inverse spinel nickel manganite [P4₁22, No. 91] by r2SCAN+U -> shear modulus 58 GPa, Young's modulus 158 GPa
NaCr₂W₂OF₁₁ [C2, No. 5] by r2SCAN+U -> shear modulus 24 GPa, Young's modulus 61 GPa
Co₃Ru [P-6m2, No. 187] by r²SCAN -> shear modulus 112 GPa, Young's modulus 292 GPa
Ti2MnNiGe2 [Pmn21] by r2SCAN+rVV10 -> shear modulus 82 GPa, Young's modulus 208 GPa
B1 lanthanum arsenide by r²SCAN -> shear modulus 44 GPa, Young's modulus 109 GPa
GeBi₂Se [I4/mmm, No. 139] by r2SCAN+D4 -> shear modulus 22 GPa, Young's modulus 57 GPa
Ac2FeAlO6 [P4/nbm] by r2SCAN+U -> shear modulus 108 GPa, Young's modulus 273 GPa
Th₃Ir₂Ga₂ [Immm, No. 71] by r²SCAN -> shear modulus 40.9 GPa, Young's modulus 110 GPa